{"formula": "NbSn₄S₈Se₂", "sg": "P3̄m1", "case": "substitutional Bi impurity at the Sn site (BiSn) (next to 3 S and 3 Se), sublattice concentration 1/16", "xc": "r2SCAN+D3(BJ)", "average DOS within approximately ±0.4 eV of the Fermi level [states/eV per atom]": 0.200}
{"formula": "TaSi₂", "sg": "P3₂12", "case": "substitutional Cr impurity at the Si site (CrSi), sublattice concentration 1/18", "xc": "mBEEF", "average DOS within approximately ±0.4 eV of the Fermi level [states/eV per atom]": 0.327, "DOS spin polarization near E_F [%]": 6.77, "total spin moment m_s of the cell [Bohr magnetons]": 3.415, "maximum site-projected spin moment [Bohr magnetons]": 3.152}
{"formula": "Sc₄IrPt₂Zn", "sg": "R3̄m", "case": "neutral Zn vacancy (VZn), 32 atoms per supercell", "xc": "vdW-DF3-opt2", "average DOS within approximately ±0.4 eV of the Fermi level [states/eV per atom]": 0.601}
{"formula": "Sr5MgZn2", "sg": "Fmmm", "xc": "BEEF-vdW", "average DOS within approximately ±0.4 eV of the Fermi level [states/eV per atom]": 1.133}